Computed values

* PtNiGeSi (space group Pmm2): PBE calculated band gap E$_{g}$ 0.0 eV